Simulation summary

[HISS] wurtzite GaN (P63mc), Mn on Ga's site, net spin 3 μB at charge +1 and 4 μB at charge 0 (remark: this method missed its lab check): (1+/0) level relative to the valence band maximum = 0.85 eV, (1+/0) level's depth below the conduction band minimum = 3.20 eV
[ωB97M-V//ωB97X-D3(BJ)] gaseous 4-MeOC6H4NH2, name: 4-methoxyaniline: proportion of C 2p character in the vertically ionised molecular orbital = 63 %, proportion of N 2p character in the vertically ionised molecular orbital = 20 %, proportion of O 2p character in the vertically ionised molecular orbital = 12 %, rms radius of the hole orbital for vertical ionization = 2.2 Å
[a collision-limit estimate on PBE0-D3(BJ)] the gas-phase reaction BH2(NHMe) → BH2 + NHMe (remark: not checked against measurements): log10 of an upper bound on the high-pressure rate constant in s⁻¹ at 200 °C = -43.1, log10 of an upper bound on the high-pressure rate constant in s⁻¹ at 300 °C = -32.2, log10 of an upper bound on the high-pressure rate constant in s⁻¹ at 400 °C = -24.6
[ωB97X-D3(BJ)] gaseous MoO2(SiH3)(acac), acac: acetylacetonate (remark: a species has a lower, rearranged form): permanent electric dipole moment (μ) = 7.55 D
[harmonic transition-state theory on r2SCAN+rVV10//rev-vdW-DF2] elementary step Rh(CH2CHCH2)(CH2CHCH)* → Rh(CH2CHCH2)* + CH2CHCH* on RhAl(110) with mixed Al/Rh termination (remark: the same calculation in rev-vdW-DF2 missed its lab check on barriers; no saddle, as the path falls straight to the products): decadic logarithm of the forward rate coefficient in s⁻¹ at 200 °C = 1.7, decadic logarithm of the forward rate coefficient in s⁻¹ at 300 °C = 3.7, decadic logarithm of the forward rate coefficient in s⁻¹ at 400 °C = 5.2, log10 of the reverse rate coefficient in s⁻¹ per surface site at 300 °C, for unit coverages of the reacting species = 12.6
[HSE06-D3(BJ)//r2SCAN+rVV10] otherwise clean Si(001)-2×1, with its top layer of Ge, reaction AsH* → As* + H* (decomposition of an adsorbed fragment; the group's H moves to a surface Ge atom that is two bonds from its site) bridging the two atoms of one dimer (Ge and Ge), periodic cell with a 2.36 nm² cross section (remark: r2SCAN+rVV10 missed its lab check on barriers): activation energy Ea = 1.31 eV, activation energy of the backward reaction = 1.02 eV
[a collision-limit estimate on PBE0-D3(BJ)] gas-phase reaction V(NtBu)Et3 → V(NtBu)Et2 + Et (remark: not checked against measurements): log10 of an upper bound on the high-pressure rate constant in s⁻¹ at 200 °C = -3.2, log10 of an upper bound on the high-pressure rate constant in s⁻¹ at 300 °C = 0.8, log10 of an upper bound on the high-pressure rate constant in s⁻¹ at 400 °C = 3.6
[rev-vdW-DF2//r2SCAN+rVV10] amorphous Al2O3 with 7.2×10¹⁴ OH/cm², reaction OH* + MeSO3H → O3SMe* + H2O (MeSO3H = methanesulfonic acid), lateral cell area: 1.11 nm² (remark: not checked against measurements; one patch of a glass that a learned potential made; the slab has a lower form): energy change of reaction from isolated reactants to adsorbed products = -1.49 eV, overall reaction energy, separated reactants to separated products = -0.17 eV, by-product desorption energy = 1.31 eV
[harmonic transition-state theory on r2SCAN+rVV10//rev-vdW-DF2] reaction RhO(EtCp)* → RhO* + (EtCp)* on Rh(111) (remark: the same calculation in rev-vdW-DF2 missed its lab check on barriers; DFT didn't follow the whole path; the slab's lower magnetic state isn't used): decadic logarithm of the forward rate coefficient in s⁻¹ at 200 °C = 4.8, decadic logarithm of the forward rate coefficient in s⁻¹ at 300 °C = 6.1, decadic logarithm of the forward rate coefficient in s⁻¹ at 400 °C = 7.0, log10 of the reverse rate coefficient in s⁻¹ per surface site at 300 °C, for unit coverages of the reacting species = 7.0
[r2SCAN-D4/SMD//B3LYP-D4] the aqueous cleavage of the Si-C bond of Si(CH2SiH3)F2-CH2SiH3 (a cluster model of SiC or SiCO) by water, 3 further explicit waters, in pure water, an alternative to the lowest path found, associative path (remark: this method missed its lab check): Gibbs energy of activation at 25 °C taken as the largest increase from the reactants or any preceding minimum = 154.1 kJ/mol
[ωB97M-V/SMD//B3LYP-D4] intermediate of the In(OH)2(H2O)-NH2 + HF reaction (InN cluster model, In–N cleavage, in water), 3 further explicit waters, etchant at 1 mol/L, a path on which the metal first binds the new group; at this point: with the bond whole and a new group other than water on the metal: In-N Wiberg bond order (bond to the leaving group) = 0.33, central In atomic charge (IAO) = 1.59 e, leaving-nitrogen IAO charge = -0.81 e, WBI of the newly formed In–F bond = 0.41
[RPBE//rev-vdW-DF2] bond scission of adsorbed SiF2(CH3)2 that gives SiF(CH3)2* and F* on tungsten (110) (remark: not checked against measurements): energy of reaction with all species adsorbed separately = -0.08 eV
[RPBE//rev-vdW-DF2] adsorbed SiH3SiH2 on Si-terminated NbSi2(10-12) (remark: the same calculation in rev-vdW-DF2 missed its lab check; some starts fell apart, so it may be short-lived): E_form using SiH4 gas and H2 gas as references = -0.49 eV
[PBEsol] rutile TiO2 supercell (8 formula units) containing 1 oxygen vacancy and 2 Ga substituting for Ti, IrO2-clamped (110) epitaxial film, most stable arrangement identified, space group P1, ideal rutile axis convention with a ≤ b, fixed-strain monodomain values at 0 K (remark: the same calculation in r2SCAN+rVV10 missed its lab check; for one orientation of the dopants; the cell is polar, so this may be a frozen ferroelectric's response; undoped rutile TiO2 comes out much too soft): through-thickness large-signal dielectric constant κ for a ±1 MV/cm field swing = 88.3, out-of-plane polarization change ΔP⊥ under a field of 1 MV/cm applied in the stiffer sense = 6.10 μC/cm2, volumetric energy storage density (ESD) at 1 MV/cm across the film thickness in the stiffer bias polarity = 2.90 J/cm³
[HSE06 on r2SCAN geometries] indium gallium oxide (amorphous, 3 In per 1 Ga), O atom (of a hydroxyl; neighbours In at 2.13 Å (which has 6 O), Ga at 2.20 Å (5 O), In at 2.25 Å (5 O); H at 0.972 Å; 0.97 Å from the defect) at interstitial H (charge +1; as a hydroxyl; nearest metals In at 2.8 Å, Ga at 2.9 Å, In at 2.9 Å, In at 3.1 Å and In at 3.1 Å) (remark: such values missed their lab check; a learned potential made the glass; includes a lasting rearrangement of the glass): ¹⁷O quadrupolar coupling constant C_Q = -6.41 MHz, η (EFG) = 0.28
[RPBE-D3//r2SCAN+rVV10] W(CO)6 adsorbed on chlorinated monoclinic HfO2(-111), with 2.3 terminal Cl and 6.9 bridging Cl per nm², coverage 0.76 per nm², intact (remark: not checked against measurements): E_slab+ads − E_slab − E_ads,free = -0.46 eV